Computed values

Ta14NbSn (Cmmm, #65)
functional: DFT (r2SCAN)
σ_abs/V for a small spherical nanoparticle in water at λ = 400–700 nm: 16 μm²/μm³
σ_abs/V for a small spherical nanoparticle in water at λ = 700–1350 nm: 4.6 μm²/μm³

Ta3Zn3N (Fd-3m, #227)
functional: DFT (r2SCAN)
EFG tensor eigenvalue V_zz for Ta: -14.5 ×10²¹ V/m²
Ta quadrupolar asymmetry parameter η_Q: 0.11
Ta quadrupolar coupling constant C_Q (absolute value): 1114 MHz
highest Ta NQR frequency: 238 MHz
EFG tensor eigenvalue V_zz for N: -0.14 ×10²¹ V/m²
N quadrupolar asymmetry parameter η_Q: 0.00

PbEu2SnTe4 (P4/mmm, #123)
functional: r2SCAN+rVV10
EFG tensor eigenvalue V_zz for Pb: 1.83 ×10²¹ V/m²
Pb quadrupolar asymmetry parameter η_Q: 0.05
EFG tensor eigenvalue V_zz for Eu: 1.11 ×10²¹ V/m²
Eu quadrupolar asymmetry parameter η_Q: 0.03
Eu quadrupolar coupling constant C_Q (absolute value): 24.1 MHz
highest Eu NQR frequency: 7.24 MHz

Zn2InAl2 (I4/mmm, #139)
functional: DFT (r2SCAN)
EFG tensor eigenvalue V_zz for Zn: -5.04 ×10²¹ V/m²
Zn quadrupolar asymmetry parameter η_Q: 0.00
Zn quadrupolar coupling constant C_Q (absolute value): 14.9 MHz
highest Zn NQR frequency: 4.46 MHz
EFG tensor eigenvalue V_zz for In: 1.60 ×10²¹ V/m²
In quadrupolar asymmetry parameter η_Q: 0.00

SrMgGaAl2 (Imm2, #44)
functional: DFT (r2SCAN)
4s orbital population per Ga atom (occupied states): 1.3
Ga 4s-band center vs. E_F (occupied states): -6.68 eV
4p orbital population per Ga atom (occupied states): 2.9
Ga 4p-band center vs. E_F (occupied states): -2.31 eV
3p orbital population per Al atom (occupied states): 2.6
Al 3p-band center vs. E_F (occupied states): -2.61 eV

C11H10N2O4 (P-1, #2)
functional: r2SCAN+rVV10
theoretical E_g^dir: 3.23 eV

Ba2ZnSn2 (C2/m, #12)
functional: DFT (r2SCAN)
5p orbital population per Sn atom (occupied states): 3.8
Sn 5p-band center vs. E_F (occupied states): -1.90 eV

Sr2CaGa2 (R-3m)
functional: DFT (r2SCAN)
Ca quadrupolar coupling constant C_Q (absolute value): 0.083 MHz
highest Ca NQR frequency: 0.018 MHz
EFG tensor eigenvalue V_zz for Ga: -4.56 ×10²¹ V/m²
Ga quadrupolar asymmetry parameter η_Q: 0.00
Ga quadrupolar coupling constant C_Q (absolute value): 18.8 MHz
highest Ga NQR frequency: 9.42 MHz

KZnSb (P63/mmc, #194)
functional: r2SCAN+rVV10 shifted to the HSE06 gap
long-wavelength refractive index: 2.98
electronic part of the relative permittivity (ε_el): 8.90
refractive index n (λ = 589 nm): 3.32
optical anisotropy Δn in the long-wavelength limit: 0.990
birefringence at 589 nm: 1.056
direct absorption onset at α = 1 μm⁻¹: 1.44 eV

HfMo7 (Im-3m)
functional: DFT (r2SCAN)
closest Hf–Mo contact distance: 2.76 Å
d_NN(Mo–Mo): 2.76 Å

Ge3TeSe2 (P21/m, #11)
functional: r2SCAN+rVV10
closest Ge–Se contact distance: 2.57 Å
closest Ge–Te contact distance: 2.74 Å

HfTi2C3 (P-3m1, #164)
functional: DFT (r2SCAN)
interband contribution to ε_2 at 0.5 eV: 30
interband contribution to ε_2 at 0.75 eV: 32
interband contribution to ε_2 at 1 eV: 26
interband contribution to ε_2 at 1.25 eV: 21
interband contribution to ε_2 at 1.5 eV: 18
interband contribution to ε_2 at 2 eV: 15